{"compound": "cubic Al4 As1 Sb3", "space_group": "P-43m", "system": "lithium dopant on an aluminum site, ordered alloy", "method": "DD-RSH-CAM", "remark": "a further charge may be stable", "most positive thermodynamically stable charge state [e]": 0.00, "minimum stable charge state [e]": -2}
{"compound": "orthorhombic Mg1 O2 Zn1", "space_group": "Pmc21", "system": "hafnium dopant on a magnesium site, ordered alloy", "method": "r²SCAN with HSE06 band edges", "remark": "a further charge may be stable", "most positive thermodynamically stable charge state [e]": 2, "minimum stable charge state [e]": 1}
{"compound": "Ga3AlP4", "space_group": "P-43m", "system": "Ru on Ga's site, an ordered alloy", "method": "HSE06", "most positive thermodynamically stable charge state [e]": 1}